First-principles data

Q: What does DFT (LDA) give for CsCuF₄ (space group P4/mmm)?
A: The lowest optical phonon at the zone centre (negative if imaginary) is 61.65 cm⁻¹.

Task: estimate the SevenNet-0 (machine-learned potential) result for ordered Hg₀.₅Zn₀.₅S₀.₅Te₀.₅ (space group R3m).
Answer: lowest optical phonon at the zone centre (negative if imaginary) 35.44 cm⁻¹

Task: estimate the MACE-MPA-0 (machine-learned potential) result for ordered Cs₁.₅Na₁.₅As (space group P3m1).
Answer: lowest optical phonon at the zone centre (negative if imaginary) 20.11 cm⁻¹

Q: What does PET-OMat-S (machine-learned potential) give for CoNi₃Au₂Sn₈ (space group Pm)?
A: The lowest optical phonon at the zone centre (negative if imaginary) is 50.28 cm⁻¹.

Q: What does MACE-MPA-0 (machine-learned potential) give for AlB4P5 (space group Imm2)?
A: The lowest optical phonon at the zone centre (negative if imaginary) is 104.9 cm⁻¹.

Q: What does PET-OMat-S (machine-learned potential) give for RuPtCu₂Al₂ (space group Fmm2)?
A: The lowest optical phonon at the zone centre (negative if imaginary) is -118.3 cm⁻¹.

Task: estimate the CHGNet 0.3.0 (machine-learned potential) result for neptunium (space group P4/nmm) (+3% (001) biaxial strain, out-of-plane dimension fixed) (remark: doubtful: it relaxed to a cell whose proportions differ from the given one's by over 8%).
Answer: lowest optical phonon at the zone centre (negative if imaginary) 24.77 cm⁻¹

Task: estimate the MACE-MPA-0+D3(BJ) (machine-learned potential) result for ordered RbO₄I₀.₅Br₀.₅ (space group I4̄m2).
Answer: lowest optical phonon at the zone centre (negative if imaginary) -55.75 cm⁻¹

Task: estimate the DFT (r2SCAN) result for SnCdS₂ (space group P3̄m1).
Answer: lowest optical phonon at the zone centre (negative if imaginary) 31.89 cm⁻¹

Task: estimate the vdW-DF result for LiAgSO₄ (space group I4̄).
Answer: lowest optical phonon at the zone centre (negative if imaginary) 78.37 cm⁻¹

Q: What does SevenNet-l3i5 (machine-learned potential) give for Sr₂ZnF₆ (space group I4/mmm)?
A: The lowest optical phonon at the zone centre (negative if imaginary) is -31.08 cm⁻¹.

Q: What does hybrid DFT (HSE06) give for Rh3IrAl4 (space group P4/mmm)?
A: The lowest optical phonon at the zone centre (negative if imaginary) is 86.40 cm⁻¹.